Computed values

* Pd7PtIn4 in P-1: DFT (r2SCAN) atomic volume 16.5 Å³/atom
* TaTiGeSi3 in C2: r2SCAN+D3(BJ) atomic volume 14.4 Å³/atom